Compound  Symmetry  Case  Method  Volume [Å³/atom]
MgHg₅Se₄Te₂  P3m1, No. 156  biaxial ε∥ = +2%, (0001) plane  DFT (LDA)  30.2
Li₃Te  Pm3̄m, No. 221  -  CHGNet 0.3.0 (machine-learned potential)  19.4